formula & method & remark & ΔE relative to the NiAs-type structure [meV atom⁻¹] \\
\hline
wurtzite chromium monoselenide & r²SCAN & doubtful: it includes the strain energy of another functional's geometry & 160.2 \\